r²SCAN predicts that MgCu2 (Fd-3m) has a density of 5.97 g/cm³, an energy above competing phases of -56 meV/atom, a cohesive energy of 3.29 eV/atom and a states at Fermi level of 0.39 per eV per atom. In experiments on it, the density is 5.76 g/cm³ (single crystal, 298 K).
r²SCAN gives Sc4In2O9 (P-3c1) a density of 5.08 g/cm³, an energy above competing phases of 45 meV/atom and a cohesive energy of 6.24 eV/atom.
r²SCAN gives Zr4Pd2N (Fd-3m, #227) a density of 8.08 g/cm³, an energy above competing phases of 0 meV/atom, a cohesive energy of 6.12 eV/atom and a states at Fermi level of 0.64 per eV per atom.
r²SCAN predicts that Li3LaSb2 (P-3m1, #164) has a density of 4.79 g/cm³, an energy above competing phases of -29 meV/atom and a cohesive energy of 3.32 eV/atom.
r²SCAN gives Ra2NiScPO3 (P4/nmm) a density of 7.23 g/cm³, an energy above competing phases of 7 meV/atom, a cohesive energy of 5.41 eV/atom and a states at Fermi level of 0.19 per eV per atom.
r2SCAN+rVV10 gives CaCu3Se3 (R-3) a density of 5.58 g/cm³, an energy above competing phases of 53 meV/atom, a cohesive energy of 3.99 eV/atom and a states at Fermi level of 0.57 per eV per atom.
r²SCAN gives La3PBr3 (I4132) a density of 5.17 g/cm³, an energy above competing phases of -22 meV/atom, a cohesive energy of 4.73 eV/atom and a states at Fermi level of 0.49 per eV per atom.
r²SCAN gives Ti4InN (P63/mmc, #194) a density of 5.62 g/cm³, an energy above competing phases of 156 meV/atom, a cohesive energy of 5.03 eV/atom and a states at Fermi level of 0.70 per eV per atom.